First-principles data

At the r²SCAN level, Ti2VMo2 (#166) (remark: the magnetic order is undecided) shows a net magnetic moment μ of 0.12 μB per atom.
At the r²SCAN level, V3GeC2 (P63/mmc) shows an enthalpy of formation of -0.54 eV/atom.
According to r²SCAN, CaSb2H2F14 (P21/c) has a bulk elastic modulus of 20 GPa.
According to r2SCAN with the RPA's correction, a neutral Ti vacancy in TiNi2Rh (P4/mmm) has a titanium vacancy energy E_vac with the random-phase approximation (RPA) correction of 3.85 eV.